| Crystal | Space group | Theory | Softest optical mode frequency at q = 0 (negative if unstable) [cm^-1] |
|---|---|---|---|
| YRh2NiB | No. 123 | GGA-PBEsol | 98.07 |